Computed values

| crystal | symmetry | theory | density [g cm⁻³] | energy above the convex hull of competing phases [meV atom⁻¹] | cohesive energy per atom [eV atom⁻¹] |
|---|---|---|---|---|---|
| BeS2 | Pa-3 | r²SCAN | 2.85 | 307 | 3.74 |
| Ag2Ni3Mn3FePd(AsO4)2(PO4)4 | C2 | r²SCAN | 4.95 | 65 | 4.86 |